Fe11WY (space group No. 44)
functional: DFT-r2SCAN
sizes of spin moments (with spin-orbit coupling, Y): 0.34 μB
sizes of spin moments (with spin-orbit coupling, W): 0.70 μB
net spin moment (with spin-orbit coupling): 25.86 μB per formula unit

Pu2MnH6 (space group Fm-3m)
functional: DFT-r2SCAN
sizes of spin moments (with spin-orbit coupling, Pu): 4.60 μB
sizes of spin moments (with spin-orbit coupling, Mn): 0.26 μB
net spin moment (with spin-orbit coupling): 10.70 μB per formula unit

Zr2MnTl2Te6 (space group No. 12)
functional: r2SCAN+rVV10
sizes of spin moments (with spin-orbit coupling, Mn): 4.41 μB

TiPbLiF6 (space group No. 9)
functional: r2SCAN+U
sizes of spin moments (with spin-orbit coupling, Ti): 0.71 μB
net spin moment (with spin-orbit coupling): 1.00 μB per formula unit

PuUK2O6 (space group No. 225)
functional: r2SCAN+U
sizes of spin moments (with spin-orbit coupling, Pu): 3.36 μB
net spin moment (with spin-orbit coupling): 3.83 μB per formula unit

Rb2Na2IrO4 (space group P21/c)
functional: DFT-r2SCAN
sizes of spin moments (with spin-orbit coupling, Ir): 1.13 μB
sizes of spin moments (with spin-orbit coupling, O): 0.26 μB

Cr2La2RaO7 (space group No. 139)
functional: r2SCAN+U
sizes of spin moments (with spin-orbit coupling, Cr): 2.38 μB

Al5CrHf (space group No. 123)
functional: DFT-r2SCAN
sizes of spin moments (with spin-orbit coupling, Cr): 2.62 μB
net spin moment (with spin-orbit coupling): 2.68 μB per formula unit

VInTe3 (space group No. 11)
functional: r2SCAN+rVV10
sizes of spin moments (with spin-orbit coupling, V): 2.07 μB

Al2CuIr2CrZr2 (space group No. 115)
functional: DFT-r2SCAN
sizes of spin moments (with spin-orbit coupling, Cr): 3.19 μB
net spin moment (with spin-orbit coupling): 3.00 μB per formula unit

FeHfCl6 (space group C2/c)
functional: r2SCAN+U+rVV10
sizes of spin moments (with spin-orbit coupling, Fe): 3.61 μB

TiNpLi2S4 (space group No. 10)
functional: DFT-r2SCAN
sizes of spin moments (with spin-orbit coupling, Np): 3.12 μB
sizes of spin moments (with spin-orbit coupling, Ti): 1.10 μB

Co2RbSbBr8 (space group No. 148)
functional: r2SCAN+U+rVV10
sizes of spin moments (with spin-orbit coupling, Co): 2.56 μB

Ga5HfSc4 (space group No. 123)
functional: DFT-r2SCAN
sizes of spin moments (with spin-orbit coupling, Sc): 0.24 μB

AlNi4U (space group No. 216)
functional: DFT-r2SCAN
sizes of spin moments (with spin-orbit coupling, U): 1.17 μB
sizes of spin moments (with spin-orbit coupling, Ni): 0.30 μB
net spin moment (with spin-orbit coupling): 0.26 μB per formula unit

EuHg (space group Pm-3m)
functional: DFT-r2SCAN
sizes of spin moments (with spin-orbit coupling, Eu): 6.89 μB

Zr3Co8Au (space group P3m1)
functional: DFT-r2SCAN
sizes of spin moments (with spin-orbit coupling, Zr): 0.37 μB
net spin moment (with spin-orbit coupling): 10.23 μB per formula unit

PuAgKCl6 (space group No. 163)
functional: r2SCAN+U
sizes of spin moments (with spin-orbit coupling, Pu): 3.70 μB
net spin moment (with spin-orbit coupling): 3.86 μB per formula unit

PuPb2KBr8 (space group No. 10)
functional: r2SCAN+U
sizes of spin moments (with spin-orbit coupling, Pu): 4.64 μB
net spin moment (with spin-orbit coupling): 4.85 μB per formula unit

Ta3CrS6 (space group No. 182)
functional: DFT-r2SCAN
sizes of spin moments (with spin-orbit coupling, Cr): 2.90 μB
net spin moment (with spin-orbit coupling): 3.05 μB per formula unit

OsMnNa2O6 (space group No. 87)
functional: r2SCAN+U
sizes of spin moments (with spin-orbit coupling, Mn): 3.29 μB
sizes of spin moments (with spin-orbit coupling, Os): 0.19 μB
net spin moment (with spin-orbit coupling): 3.50 μB per formula unit

CuPt4Ni2Co (space group No. 99)
functional: DFT-r2SCAN
sizes of spin moments (with spin-orbit coupling, Co): 2.20 μB
sizes of spin moments (with spin-orbit coupling, Ni): 0.94 μB
net spin moment (with spin-orbit coupling): 5.07 μB per formula unit

KCrUO6 (space group P21/c)
functional: r2SCAN+U
sizes of spin moments (with spin-orbit coupling, Cr): 0.80 μB

GaPdTeO6 (space group No. 15)
functional: DFT-r2SCAN
sizes of spin moments (with spin-orbit coupling, Pd): 0.62 μB
net spin moment (with spin-orbit coupling): 1.00 μB per formula unit

RaMn(PO4)F2 (space group P21/c)
functional: r2SCAN+U
sizes of spin moments (with spin-orbit coupling, Mn): 3.34 μB

Ta2EuRa3O9 (space group No. 164)
functional: DFT-r2SCAN
sizes of spin moments (with spin-orbit coupling, Eu): 6.47 μB
net spin moment (with spin-orbit coupling): 6.95 μB per formula unit

NpBa2I8 (space group No. 12)
functional: r2SCAN+U
sizes of spin moments (with spin-orbit coupling, Np): 3.05 μB

Ir3RhBa2Sb4 (space group No. 115)
functional: DFT-r2SCAN
sizes of spin moments (with spin-orbit coupling, Rh): 0.32 μB
net spin moment (with spin-orbit coupling): 0.58 μB per formula unit

AgPt8Fe2 (space group No. 12)
functional: DFT-r2SCAN
sizes of spin moments (with spin-orbit coupling, Fe): 3.45 μB
net spin moment (with spin-orbit coupling): 8.88 μB per formula unit

hexagonal Am2O3
functional: DFT-r2SCAN
sizes of spin moments (with spin-orbit coupling, Am): 5.18 μB

YbEuI4 (space group No. 10)
functional: r2SCAN+rVV10
sizes of spin moments (with spin-orbit coupling, Eu): 6.90 μB
net spin moment (with spin-orbit coupling): 6.99 μB per formula unit

IrPuMg2O8 (space group No. 65)
functional: DFT-r2SCAN
sizes of spin moments (with spin-orbit coupling, Pu): 1.14 μB
sizes of spin moments (with spin-orbit coupling, Ir): 0.69 μB